Calculated properties

r2SCAN run on 180-degree domain wall lying in (010) in ferroelectric Pca21 ZrO2, with the tetragonal pattern reversed and the polar layers shifted by half a cell, at +2% biaxial strain across the polar axis (remark: not checked against measurements) finished: polarization step across the wall, oxygen staying in its cation tetrahedron = 84.7 μC/cm²